Computed values

Formula & Method & High-frequency dielectric constant ε$_∞$ \\
\hline
zincochromite (ZnCr$_2$O$_4$) & PBE0 & 4.34 \\